According to DFT-r2SCAN, Co2Si3 (P-3m1, no. 164) has a modulus of rigidity of 106 GPa and a Young's modulus of elasticity of 273 GPa.
According to r2SCAN+U, TiTcO4 (I-4m2, no. 119) has a modulus of rigidity of 62 GPa and a Young's modulus of elasticity of 166 GPa.
At the DFT-PBEsol level, Mo(N3)3 (Pm-3m, no. 221) shows a modulus of rigidity of 13 GPa and a Young's modulus of elasticity of 36 GPa.
According to DFT-r2SCAN, ThAgSbO (P4/nmm, no. 129) has a modulus of rigidity of 49 GPa and a Young's modulus of elasticity of 126 GPa.
According to r2SCAN+U, K2Fe2O3 (P21/c, no. 14) has a modulus of rigidity of 23 GPa and a Young's modulus of elasticity of 61 GPa.
At the r2SCAN+U level, Fe9O14 (P21/c, no. 14) shows a modulus of rigidity of 87 GPa and a Young's modulus of elasticity of 228 GPa.
According to r2SCAN+rVV10, K2SeI6 (P21/c, no. 14) has a modulus of rigidity of 5 GPa and a Young's modulus of elasticity of 14 GPa.
According to DFT-PBEsol, Cr4Tc2NiAl2B6 (Cmmm, no. 65) has a modulus of rigidity of 159 GPa and a Young's modulus of elasticity of 396 GPa.